{"formula": "Zn₂CaSi₂", "sg": "I4/mmm", "xc": "revTPSS", "remark": "doubtful: it includes the strain energy of another functional's geometry", "ΔEf [eV/atom]": -0.3}
{"formula": "GaCo₂Ir₂Fe₂Si", "sg": "P4̄m2", "xc": "MS-B86bl", "remark": "doubtful: it includes the strain energy of another functional's geometry", "ΔEf [eV/atom]": -0.4}
{"formula": "CrZr₄CN₄", "sg": "Imm2", "xc": "r2SCAN", "remark": "doubtful: it includes the strain energy of another functional's geometry", "ΔEf [eV/atom]": -1.6}
{"formula": "TaHfYO₆", "sg": "P3̄1c", "xc": "rSCAN", "ΔEf [eV/atom]": -3.7}